DFT results

When RbNiRhCl<sub>6</sub> in P312 is calculated with r2SCAN+U+rVV10 shifted to the HSE06 gap, the refractive index at 589 nm (across c) is 1.93 and the refractive index at 589 nm (along c) is 1.86.